Computed values

1. bismuth vanadate(100) (P4/nbm, No. 125), 8.4 Å thin film: PBEsol ionization energy 6.96 eV